Compound; Case; Theory; d(Sn–N) for the bond to the leaving group [Å]
SnF3-NHSn(OH)3 in an aqueous medium; bond at the dash intact, prior to any attack; B3LYP-D4/C-PCM; 1.978
the second intermediate in the aqueous cleavage of the Sn-N bond of SnF3-NHSn(OH)3 (a cluster model of the oxidised surface of a nitride of Sn) by HF2⁻; "3 further explicit waters, etchant at 1 mol/L, a path on which the metal first binds the new group; at this point: with the bond whole and a new group other than water on the metal"; B3LYP-D4/C-PCM; 2.155